Calculated properties

PW6B95-D3(BJ)//ωB97X-D3(BJ) run on gas-phase protolysis SiH3N(CH3)2 + N2H4 → SiH2(N(CH3)2)(NHNH2) + H2 finished: H(products) − H(reactants) at 298 K = -58.4 kJ mol⁻¹
CCSD(T)//ωB97X-D3(BJ) run on the gas-phase dissociative electron attachment e⁻ + HfBr2 → HfBr + Br⁻ (remark: not checked against measurements) finished: minimum energy thermochemically required for the reaction at 0 K = 1.24 eV
ωB97X-D3(BJ) run on gaseous Ru(iPrCp)2, name: bis(isopropylcyclopentadienyl)ruthenium finished: zero-point energy = 9.298 eV
transition-state theory on HSE06-D3(BJ)//r2SCAN+rVV10 run on hydrogen-passivated (2×1) reconstruction of the silicon (001) surface, outside the reaction site, reaction Si2H6(g) → SiH3* + SiH3* (dissociative adsorption; SiH3 goes to the Ge atom and SiH3 to the Si atom) at neighbouring atoms of two dimers in one row (bare Si and bare Ge), 2.36 nm² cell (remark: r2SCAN+rVV10 missed its lab check on barriers) finished: log10 k_ads→TS (k in s⁻¹) at 800 °C = 10.3, log10 k_ads→TS (k in s⁻¹) at 1000 °C = 10.5
ωB97M-V//ωB97X-D3(BJ) run on ZrH2 + Cl⁺ dissociation channel of isolated ZrH2Cl⁺ (remark: not checked against measurements) finished: dissociation energy at 0 K = 10.85 eV
optB88-vdW//rev-vdW-DF2 run on SiO on Ru(0001) with 15.7 preadsorbed Si atoms per nm², 1.02 nm² cell (remark: the same calculation in rev-vdW-DF2 missed its lab check on clean surfaces; the layer is metastable) finished: energy of adsorption (negative = exothermic) = -2.62 eV, change in E_ads with respect to the pristine surface (positive = less strongly bound) = 0.06 eV
transition-state theory with Eckart tunneling on r2SCAN-D4//ωB97X-D3(BJ) run on the gas-phase protolysis BCl3 + H2O2 → BCl2OOH + HCl (remark: the same calculation in ωB97M-V missed its lab check on rates) finished: log₁₀[k_∞(100 °C)/(cm³ molec⁻¹ s⁻¹)] = -18.3, log₁₀[k_∞(200 °C)/(cm³ molec⁻¹ s⁻¹)] = -17.4, log₁₀[k_∞(300 °C)/(cm³ molec⁻¹ s⁻¹)] = -16.7, log₁₀[k_∞(400 °C)/(cm³ molec⁻¹ s⁻¹)] = -16.2
HISS + transition-state theory with a kT/h prefactor run on O vacancy near the interface in Hf0.5Zr0.5O2/SiO2/Si(001), 0.1 Å into the amorphous SiO2 from interface 2, the first interface of SiO2 with Hf0.5Zr0.5O2, total charge 0, reaction: the O vacancy + H2 → 2 H on its cations (remark: one path at one site in one model; not checked against measurements) finished: log10 of the ZPE-corrected forward rate constant in s⁻¹ at 125 °C = 7.1, log10 of the ZPE-corrected forward rate constant in s⁻¹ at 400 °C = 9.7, log10(k_rev/s⁻¹) with zero-point energy correction at 125 °C = -22.3, log10(k_rev/s⁻¹) with zero-point energy correction at 400 °C = -7.7
RPBE ΔSCF on r2SCAN+rVV10 geometries run on adsorbate-free W(110), C atom (bonded to H and 2 C, and to 2 W of the surface; C-C 1.49 to 1.50 Å, C-surface W 2.23 to 2.48 Å; one of 2 alike) of intact adsorbed RuCp2, coverage 0.88 per nm² (remark: not checked against measurements; partly dissociated, with a bond stretched by over 18%) finished: chemical shift of the carbon 1s binding energy relative to C with one H, 2 C and one Ru as neighbours in ruthenocene vapour, with the surface's pre-adsorption work function added = -1.02 eV
rev-vdW-DF2 run on reaction of adsorbed H2O with adsorbed F to give adsorbed HF and adsorbed OH on Mo(110) pre-covered with 10.7 F atoms per nm², 1.12 nm² cell (remark: this method missed its lab check on clean surfaces' barriers; the layer has a lower arrangement that the search missed; the layer rearranges into a higher form than its reference, and a lower one may exist) finished: ΔE_TS relative to the clean surface (gas-phase reference for both) = 0.18 eV
harmonic transition-state theory on optB88-vdW//rev-vdW-DF2 run on CH3C(O)NCH* → CH3C(O)NC* + H* on Co(0001) (remark: the same calculation in rev-vdW-DF2 missed its lab check on barriers) finished: log10 of the forward rate constant in s⁻¹ at 200 °C = 10.0, log10 of the forward rate constant in s⁻¹ at 300 °C = 10.6, log10 of the forward rate constant in s⁻¹ at 400 °C = 11.1, log10 of the reverse rate coefficient in s⁻¹ per surface site at 300 °C, for unit coverages of the reacting species = 6.7
r2SCAN+rVV10 run on P21/c Hf0.5Zr0.5O2 with 3.12% of the cations replaced by Ca, charge-balanced by O vacancies at 1.56% site concentration, clamped to the polar phase's (001) plane at +2% biaxial strain, in its own lowest orientation, one quasi-random Zr16Hf15CaO63 cell finished: ECN(O) = 3.4, mean bond length around O = 2.134 Å
scalar-relativistic CCSD(T) run on isolated neutral Se–Re diatomic system, lowest electronic state found, relative to the separate atoms (remark: not checked against measurements; lacks spin-orbit coupling, which matters here) finished: potential energy of interaction with the atoms 1 Å apart = 201.4 eV, potential energy of interaction with the atoms 1.1 Å apart = 127.9 eV, potential energy of interaction with the atoms 1.2 Å apart = 81.61 eV, potential energy of interaction with the atoms 1.3 Å apart = 51.76 eV, potential energy of interaction with the atoms 1.4 Å apart = 31.75 eV, potential energy of interaction with the atoms 1.5 Å apart = 18.78 eV
r2SCAN + Boltzmann transport with a constant mean free path run on Hf5NiSn3 in P63/mcm, r2SCAN structure (remark: this method missed its lab check; a component's sign depends on the scattering that is assumed; the bands' parts of the mean Hall coefficient nearly cancel, so unequal scattering could change even its sign; so anisotropic that a polycrystal's value can lie far from the mean) finished: ordinary R_H (B ∥ a, B → 0, 295 K) = -0.879 ×10⁻¹⁰ m³/C, 295 K low-field ordinary Hall coefficient (B along c, electrons negative, holes positive) = 0.106 ×10⁻¹⁰ m³/C, ordinary Hall coefficient R_0 in the weak-field limit at 295 K, averaged over directions (negative for electron-like carriers) = -0.551 ×10⁻¹⁰ m³/C
r2SCAN on HSE06 geometries run on bixbyite In2O3 in Ia-3, Al on In's site, charge +1, spin 1/2, on the In site with 6 O at a mean 2.19 Å, about C2 symmetry, nucleus: In with 5 O at 2.11 to 2.19 Å, 2.53 Å from the atom with the most spin, mean of 2 alike (remark: the isotropic part lacks core polarization) finished: indium-115 isotropic HFC constant = -129 MHz, anisotropic ¹¹⁵In hyperfine interaction constant b (A∥ = a + 2b) = 2.65 MHz
r2SCAN+rVV10 run on Si27C18O45H54 model of organosilicate glass (SiCOH) with a methyl-to-silicon ratio of 2:3, one Ne atom, at one cell's lowest site, centred 3.18 Å from the nearest atom of the undisturbed glass, closest contact Ne to H 3.13 Å, at rest (remark: the glass is a bond-switching model) finished: net Bader charge of the neon atom = -0.01 e, max. glass-atom displacement = 0.05 Å, E_strain (glass) = 0.00 eV
HISS run on O vacancy in the vicinity of the a-In3GaZn2O8/a-Al2O3 interface, 0.6 Å into the amorphous In3GaZn2O8 from interface 2, at a site bonded to 1 Al + 1 Ga + 1 In (remark: one site in one model; shallow levels aren't counted; a lower structure may be missing) finished: Fermi-level-independent charge state in the band gap of amorphous In3GaZn2O8 = 2 e
HSE06 ΔSCF run on Hf0.5Zr0.5O2 (orthorhombic, (100) orientation) on SiO2 (amorphous), Zr atom (bonded to 6 O at 2.01 to 2.53 Å; 2.0 Å from the defect's centre; 3.7 Å into the orthorhombic Hf0.5Zr0.5O2 from the interface) at an O vacancy (charge 0; 3.0 Å into the orthorhombic Hf0.5Zr0.5O2 from the interface) in a stack (remark: atoms' shifts narrowly missed their lab check; one small model of the interface; the alloy is an ordered stand-in) finished: Zr 3d CLS vs. the same atom with the defect absent = -1.35 eV
r2SCAN run on a-InGaZnO4 model prepared by cooling at 3 K/ps, O atom (of a hydroxyl; neighbours Zn at 2.00 Å (which has 5 O), Zn at 2.05 Å (4 O), In at 2.21 Å (5 O); H at 1.001 Å; 1.0 Å from the defect) at interstitial H (charge +1; as a hydroxyl; nearest metals Zn at 2.4 Å, Zn at 2.4 Å, In at 2.5 Å, Ga at 2.6 Å and Ga at 2.9 Å) (remark: such values missed their lab check; a learned potential made the glass; includes a lasting rearrangement of the glass) finished: ¹⁷O quadrupole coupling C_Q (eQV_zz/h) = -3.77 MHz, quadrupolar asymmetry parameter η_Q = 0.36
HSE06 run on HfSiO4 in I4_1/amd, V(Si), charge 0, spin 1, about C1 symmetry, nucleus: Si with 4 O at 1.62 to 1.64 Å, 3.08 Å from the atom with the most spin (remark: a lower, rearranged state exists; the state is in doubt) finished: N↑ − N↓ in the atom's Voronoi cell = 0.000 electrons
TASK run on C_i near the SiO2/4H-SiC(1-100) interface, 0.9 Å into the 4H-SiC from interface 1, bonded to 3 C at charge +2, bonded to 3 C + 1 Si at charge -4 (remark: one site in one model; shallow levels aren't counted; includes a wider rearrangement of the stack; the defect moves or rebonds away from this site) finished: equilibrium charge state for E_F = E_VBM of 4H-SiC = 2 e, q(E_F = E_C), 4H-SiC = -4 e
RPBE run on phosphorus substituting for nickel at the Σ9 (221)[1-10] symmetric tilt grain boundary in CsCl-type NiAl, one solute atom per 0.74 nm² (remark: not checked against measurements; the cut leaves faces that lie above the crystal's plain ones) finished: Rice-Wang change in work of separation per solute atom, solute at its most stable site on either fracture surface (negative if embrittling) = -1.87 eV
r2SCAN ΔSCF run on amorphous HfO2 between Ti3AlC(001) electrodes, Al atom (bonded to 8 Ti at 2.85 to 3.13 Å and 1 Hf at 3.30 Å; 1.7 Å from the defect's centre; in the electrode's outer plane) at an O vacancy (1.8 Å into the amorphous HfO2 from the electrode's outer plane) in a stack (remark: atoms' shifts narrowly missed their lab check; one small model of the interface; the stack's own moments are left out; the frozen core made Al's shifts 12% off in test molecules) finished: Al 2p core-level shift (CLS) referenced to the mean binding energy within the electrode in the absence of the defect = 0.29 eV
HSE06 ΔSCF run on SiO2 on Si0.75Ge0.25(001) biaxially strained to the Si lattice constant, Si atom (bonded to 1 H at 1.47 Å, 2 Si at 2.33 Å and 1 Ge at 2.37 Å; 1.0 Å into the Si0.75Ge0.25 from the interface) in a stack (remark: atoms' shifts narrowly missed their lab check; one small model of the interface; the alloy is an ordered stand-in; the frozen core made Si's shifts 12% too large in test molecules) finished: Si 2p chemical shift from the average binding energy in the bulk-like region of the Si0.75Ge0.25 = -0.04 eV